DFT results

When the point defect P_i in ordered Ga0.5Al0.5Sb in P-4m2 (an ordered alloy) is calculated with DD-RSH-CAM (remark: a lower state may be missing; spin-orbit coupling matters here, and is left out; a charge may not be stable; this method missed its lab check), the transition level ε(+/0) measured from the VBM is 0.45 eV, the transition level ε(+/0) measured down from the CBM is 0.71 eV, the transition level ε(0/-) measured from the VBM is 0.48 eV and the transition level ε(0/-) measured down from the CBM is 0.68 eV.